Simulation summary

- CH3C(C)CHC(C)CH* dissociation to CH3C(C)CHC(C)C* + H* at the (0001) surface of ruthenium: RPBE//rev-vdW-DF2 (remark: not checked against measurements) reaction energy at infinite separation of the adsorbed species 0.03 eV
- clean molybdenum (110) surface, reaction [C5H7O2]* + MoO2Br2 → Br* + [C5H7O2]MoO2Br* at a full inhibitor layer of acetylacetone (enol) (bound by Hacac → C5H7O2* + ½ H2; 3.3 per nm²), 1.54 nm² cell: rev-vdW-DF2//r²SCAN+rVV10 (remark: not checked against measurements) energy of the adsorbed products relative to the separated reactants -0.10 eV